First-principles data

Compound, Case, Method, Remark, "Impurity segregation energy from substitutional solution in bulk molybdenum, energetically most favourable site (negative if bound) [eV]"
tin at the coincidence-lattice interface between Mo(110) and the Si-terminated (111) face of cubic 3C-SiC, "one solute atom per 0.84 nm², matched at 6:5 surface cells, rotated by 19.5°, SiC strained by 2.3% and 0.2%", RPBE, "not checked against measurements; an idealized interface, with no sites tried inside the SiC", -0.16
V at the Σ5 (210)[001] symmetric tilt grain boundary in bcc Mo, one solute atom per 0.89 nm², r²SCAN, this method missed its lab check, -0.02
Re at the Mo(110)/Ti(0001) coincidence interface, "one solute atom per 1.05 nm², matched at 15:14 surface cells, rotated by 0.4°, Ti strained by 1.4% and -0.6%", r²SCAN, "not checked against measurements; an idealized interface, with no sites tried inside the Ti; the partner has distorted; a lower, rearranged form isn't counted; may depend strongly on the coverage", -1.52
Cr at the Mo(110)/β-Si3N4(0001) coincidence interface, "one solute atom per 1.05 nm², matched at 15:2 surface cells, rotated by 19.5°, Si3N4 strained by 3.6% and 1.5%", GGA-PBEsol, "not checked against measurements; an idealized interface, with no sites tried inside the Si3N4", -0.32